{"formula": "GaPdSrBa", "sg": "R3m, No. 160", "case": "at a pressure of 4 GPa", "xc": "vdW-DF2", "cell volume per atom [Å³ per atom]": 32.6}